At the r2SCAN+rVV10 level, AlGaAs₂(100) [zincblende (110)] on Au₂O₃(110) shows a shortest distance across of 1.71 Å.